[r²SCAN] Cu3SbTe3S (R3m): ρ_calc = 5.877 g/cc, nearest-neighbor distance averaged over all atoms = 2.430 Å, a = 8.319 Å, cell parameter along the c axis = 10.29 Å, average distance d_avg from S to the 4 nearest atoms = 2.361 Å, average distance d_avg from Te to the 4 nearest atoms = 2.635 Å
[r²SCAN] BaSrGe (F-43m): ρ_calc = 4.067 g/cc, nearest-neighbor distance averaged over all atoms = 3.405 Å, a = 7.862 Å, average distance from the Ge site to its 8 nearest neighbors = 3.405 Å
[r²SCAN] Hg2Cd2Se2STe (Pm): ρ_calc = 6.590 g/cc, nearest-neighbor distance averaged over all atoms = 2.634 Å, a = 7.160 Å, unit-cell edge length b = 4.383 Å, cell parameter along the c axis = 7.577 Å, angle between the a and c axes of the conventional cell = 90.07 deg
[r²SCAN] rock-salt TlI: ρ_calc = 6.276 g/cc, nearest-neighbor distance averaged over all atoms = 3.526 Å, a = 7.052 Å, average distance from the I site to its 6 nearest neighbors = 3.526 Å; vs expt.: TlI (Cmcm): density = 7.1 g/cm³ (298 K)
[PBEsol] Pt2NiRu (Fm-3m): ρ_calc = 16.47 g/cc, nearest-neighbor distance averaged over all atoms = 2.621 Å, a = 6.054 Å, average distance from the Pt site to its 8 nearest neighbors = 2.621 Å
[r²SCAN] MgZr3C (Pm-3m): ρ_calc = 5.300 g/cc, nearest-neighbor distance averaged over all atoms = 2.489 Å, a = 4.597 Å, average distance from the C site to its 6 nearest neighbors = 2.298 Å
[PBEsol] GeSnTeSe (Cm): ρ_calc = 6.261 g/cc, nearest-neighbor distance averaged over all atoms = 2.687 Å, a = 14.23 Å, unit-cell edge length b = 4.170 Å, cell parameter along the c axis = 8.813 Å, angle between the a and c axes of the conventional cell = 126.2 deg
[r²SCAN] Au2Hf (I4/mmm): ρ_calc = 17.27 g/cc, nearest-neighbor distance averaged over all atoms = 2.897 Å, a = 3.554 Å, cell parameter along the c axis = 8.713 Å, average distance from the Hf site to its 10 nearest neighbors = 2.904 Å; vs expt.: a = 3.527, c = 8.663 Å (MoSi2 type)